At the hybrid DFT (HSE06) level, Ga3Mg [P4/mmm] (remark: doubtful: it includes the strain energy of another functional's geometry) shows an E_f of -0.07 eV per atom.